First-principles data

DFT (r2SCAN) run on triclinic Hf6RuN [P-1, triclinic], Mössbauer hyperfine parameters of 99Ru finished: isomer shift against Ru metal (Ru) = 0.08 mm/s, quadrupole coupling (Ru) = 1.05 mm/s, field gradient Vzz (Ru) = 13.6 ×10²¹ V/m², field gradient's asymmetry (Ru) = 0.11
DFT (r2SCAN) run on ScNbCoRu [P4mm], 99Ru Mössbauer spectrum finished: isomer shift against Ru metal (Ru) = 0.03 mm/s, quadrupole coupling (Ru) = 0.07 mm/s, field gradient Vzz (Ru) = 0.90 ×10²¹ V/m², field gradient's asymmetry (Ru) = 0.00
DFT (r2SCAN) run on tetragonal ScFe2RuC [P4/mmm, tetragonal], Mössbauer hyperfine parameters of 99Ru finished: isomer shift against Ru metal (Ru) = -0.13 mm/s, quadrupole coupling (Ru) = -0.82 mm/s, field gradient Vzz (Ru) = -10.6 ×10²¹ V/m², field gradient's asymmetry (Ru) = 0.00
DFT (r2SCAN) run on monoclinic CaRuSi2 [P2_1/m, monoclinic], Mössbauer hyperfine parameters of 99Ru finished: isomer shift against Ru metal (Ru) = -0.25 mm/s, quadrupole coupling (Ru) = 0.34 mm/s, field gradient Vzz (Ru) = 4.41 ×10²¹ V/m², field gradient's asymmetry (Ru) = 0.30
r²SCAN+rVV10 run on Ag2PbRuBr8 [P2/m], 99Ru Mössbauer spectrum finished: isomer shift against Ru metal (Ru) = -0.59 mm/s, quadrupole coupling (Ru) = 0.71 mm/s, field gradient Vzz (Ru) = 9.23 ×10²¹ V/m², field gradient's asymmetry (Ru) = 0.59
DFT (r2SCAN) run on monoclinic Sr6CuRu2O12 [C2/m, monoclinic], Mössbauer hyperfine parameters of 99Ru finished: isomer shift against Ru metal (Ru) = 0.06 mm/s, quadrupole coupling (Ru) = 0.08 mm/s, field gradient Vzz (Ru) = 1.02 ×10²¹ V/m², field gradient's asymmetry (Ru) = 0.65
DFT (r2SCAN) run on cubic La5Ru3Al2 [I2_13, cubic], Mössbauer hyperfine parameters of 99Ru finished: isomer shift against Ru metal (Ru) = 0.05 mm/s, quadrupole coupling (Ru) = -1.24 mm/s, field gradient Vzz (Ru) = -16.1 ×10²¹ V/m², field gradient's asymmetry (Ru) = 0.78
DFT (r2SCAN) run on monoclinic Ca2InRuO6 [C2/m, monoclinic], Mössbauer hyperfine parameters of 99Ru finished: isomer shift against Ru metal (Ru) = 0.06 mm/s, quadrupole coupling (Ru) = -0.05 mm/s, field gradient Vzz (Ru) = -0.64 ×10²¹ V/m², field gradient's asymmetry (Ru) = 0.03
DFT (r2SCAN) run on hexagonal TaRuSi [P-62m, hexagonal], Mössbauer hyperfine parameters of 99Ru finished: isomer shift against Ru metal (Ru) = -0.18 mm/s, quadrupole coupling (Ru) = -0.22 mm/s, field gradient Vzz (Ru) = -2.81 ×10²¹ V/m², field gradient's asymmetry (Ru) = 0.29
r²SCAN+rVV10 run on monoclinic Na3RuBr7 [Cm, monoclinic], Mössbauer hyperfine parameters of 99Ru finished: isomer shift against Ru metal (Ru) = -0.48 mm/s, quadrupole coupling (Ru) = 1.47 mm/s, field gradient Vzz (Ru) = 18.9 ×10²¹ V/m², field gradient's asymmetry (Ru) = 0.22
DFT (r2SCAN) run on tetragonal Sr2RuIrSi2 [P-4m2, tetragonal], Mössbauer hyperfine parameters of 99Ru finished: isomer shift against Ru metal (Ru) = -0.37 mm/s, quadrupole coupling (Ru) = 0.36 mm/s, field gradient Vzz (Ru) = 4.63 ×10²¹ V/m², field gradient's asymmetry (Ru) = 0.00
DFT (r2SCAN) run on monoclinic Y4RuZn [C2/c, monoclinic], Mössbauer hyperfine parameters of 99Ru finished: isomer shift against Ru metal (Ru) = 0.19 mm/s, quadrupole coupling (Ru) = 1.02 mm/s, field gradient Vzz (Ru) = 13.2 ×10²¹ V/m², field gradient's asymmetry (Ru) = 0.36
DFT (r2SCAN) run on trigonal RuRh2Pd2 [P-3m1, trigonal], Mössbauer hyperfine parameters of 99Ru finished: isomer shift against Ru metal (Ru) = 0.00 mm/s, quadrupole coupling (Ru) = 0.10 mm/s, field gradient Vzz (Ru) = 1.29 ×10²¹ V/m², field gradient's asymmetry (Ru) = 0.00
DFT (r2SCAN) run on monoclinic LaRuP2 [P2_1/m, monoclinic], Mössbauer hyperfine parameters of 99Ru finished: isomer shift against Ru metal (Ru) = -0.38 mm/s, quadrupole coupling (Ru) = 0.34 mm/s, field gradient Vzz (Ru) = 4.45 ×10²¹ V/m², field gradient's asymmetry (Ru) = 0.07
DFT (r2SCAN) run on tetragonal HfTaMnRu [P4mm, tetragonal], Mössbauer hyperfine parameters of 99Ru finished: isomer shift against Ru metal (Ru) = -0.01 mm/s, quadrupole coupling (Ru) = -0.05 mm/s, field gradient Vzz (Ru) = -0.58 ×10²¹ V/m², field gradient's asymmetry (Ru) = 0.00
DFT (r2SCAN) run on tetragonal ScZrCoRu [P4mm, tetragonal], Mössbauer hyperfine parameters of 99Ru finished: isomer shift against Ru metal (Ru) = -0.02 mm/s, quadrupole coupling (Ru) = 0.13 mm/s, field gradient Vzz (Ru) = 1.69 ×10²¹ V/m², field gradient's asymmetry (Ru) = 0.00
DFT (r2SCAN) run on orthorhombic Y6RuPd5 [Cmmm, orthorhombic], Mössbauer hyperfine parameters of 99Ru finished: isomer shift against Ru metal (Ru) = 0.04 mm/s, quadrupole coupling (Ru) = 0.06 mm/s
DFT (r2SCAN) run on Ti3Ru4Al [I4/mmm], 99Ru Mössbauer spectrum finished: isomer shift against Ru metal (Ru) = -0.10 mm/s, quadrupole coupling (Ru) = 0.21 mm/s, field gradient Vzz (Ru) = 2.71 ×10²¹ V/m², field gradient's asymmetry (Ru) = 0.20
DFT (r2SCAN) run on tetragonal Ta2RuB2 [P4/mbm, tetragonal], Mössbauer hyperfine parameters of 99Ru finished: isomer shift against Ru metal (Ru) = -0.03 mm/s, quadrupole coupling (Ru) = -0.15 mm/s, field gradient Vzz (Ru) = -1.88 ×10²¹ V/m², field gradient's asymmetry (Ru) = 0.00
DFT (r2SCAN) run on Ag2RuF6 [C2/m], 99Ru Mössbauer spectrum finished: isomer shift against Ru metal (Ru) = -0.40 mm/s, quadrupole coupling (Ru) = 1.61 mm/s, field gradient Vzz (Ru) = 20.8 ×10²¹ V/m², field gradient's asymmetry (Ru) = 0.07
DFT (r2SCAN) run on ScRu2RhGa4 [R-3m], 99Ru Mössbauer spectrum finished: isomer shift against Ru metal (Ru) = -0.48 mm/s, quadrupole coupling (Ru) = 0.00 mm/s, field gradient Vzz (Ru) = -0.041 ×10²¹ V/m², field gradient's asymmetry (Ru) = 0.00
DFT (r2SCAN) run on tetragonal NbRuPt2 [P4/mmm, tetragonal], Mössbauer hyperfine parameters of 99Ru finished: isomer shift against Ru metal (Ru) = -0.27 mm/s, quadrupole coupling (Ru) = -0.19 mm/s, field gradient Vzz (Ru) = -2.41 ×10²¹ V/m², field gradient's asymmetry (Ru) = 0.00
DFT (r2SCAN) run on orthorhombic Sc7Ru2Te2 [Imm2, orthorhombic], Mössbauer hyperfine parameters of 99Ru finished: isomer shift against Ru metal (Ru) = 0.25 mm/s, quadrupole coupling (Ru) = -0.80 mm/s, field gradient Vzz (Ru) = -10.3 ×10²¹ V/m², field gradient's asymmetry (Ru) = 0.89
DFT (r2SCAN) run on cubic VMnRu2 [Fm-3m, cubic], Mössbauer hyperfine parameters of 99Ru finished: isomer shift against Ru metal (Ru) = -0.04 mm/s, quadrupole coupling (Ru) = 0.00 mm/s